[r2SCAN] Mn substituting for Mo at the (103)[010] symmetric tilt grain boundary in C11b MoSi2, most stable site, one solute atom per 0.99 nm²: shortest Mn-Si distance from the solute = 2.50 Å, shortest Mn-Mo distance from the solute = 3.15 Å, q_Bader of the Mn solute = 0.22 e, Hirshfeld magnetic moment of the manganese solute = 1.39 μ_B, V_Vor(Mn solute) = 12.7 Å³